r2SCAN+D3(BJ) run on Sc2CF2 (R-3m, No. 166), [11-20], [0001] shear strain component = +0.75% (remark: doubtful: the result may have an error that comes from the set-up or the analysis) finished: CBM effective mass = 0.68 m0
AM05 run on LuNi3Si2 (P6/mmm) finished: calculated E_gap = 0.0 eV
MS-B86bl run on NiPt2W3 (P4/mmm, No. 123) finished: formation energy = -0.1 eV/atom
SCAN+rVV10 run on alpha-nitrogen (Pa-3, No. 205) finished: V/N = 19 Å³ per atom
PBEsol run on L12 NbCo3 (Pm-3m), -1.6% uniaxial strain along [001] finished: V/N = 11 Å³ per atom
MACE-MPA-0 (machine-learned potential) run on Sc2AsTe (P63/mmc, No. 194) finished: compression modulus = 71 GPa
HSE06 run on FeAlO3 (R-3c, No. 167) finished: calculated E_gap = 2.8 eV
B1WC run on WLiRbO4 (P63, No. 173) finished: V/N = 18 Å³ per atom
LDA run on rubidium tetrafluoroaurate (RbAuF4) (P4/mmm, No. 123), at p = 5 GPa finished: N(E) within ~0.2 eV of E_F = 0.153 states/eV per atom
HSE06 run on CsKOsO4 (I-4), on the lattice of CsRbOsO4 finished: calculated minimum direct band gap = 2.589 eV
PBEsol0 run on InAlFe3Si3 (P-1, No. 2), ε_biax = +1% in the (001) plane (remark: doubtful) finished: calculated E_gap = 1.5 eV
SevenNet-l3i5 (machine-learned potential) run on Hf2Zr2C3N (R-3m, No. 166) finished: elastic tensor component C44 = 144.3 GPa, Poisson's ratio (Voigt–Reuss–Hill average) = 0.250, polycrystalline longitudinal elastic wave velocity v_l = 6.577 km s⁻¹, transverse acoustic velocity v_T in polycrystalline form = 3.796 km s⁻¹, Debye temperature (elastic) = 537.8 K
PBEsol run on Ag4Ba2SrCaBi4 (C2/m) finished: Debye temperature (elastic) = 190.0 K
PBEsol run on La2MgSiO6 (R-3, No. 148), ε_biax = -3.6% in the (0001) plane finished: calculated E_gap = 3.6 eV
EV93 run on barium fluoride (BaF2) (P63/mmc, No. 194), at p = 16 GPa finished: direction-averaged hole mass m_h (harmonic mean) = 2.127 m0, median energy of optical transitions = 13.43 eV
PBEsol run on Co4Ni (Immm) finished: N(E) within ~0.2 eV of E_F = 1.103 states/eV per atom, DOS spin polarization near E_F = -72.81 %, highest spin magnetic moment among all atomic sites = 1.624 μB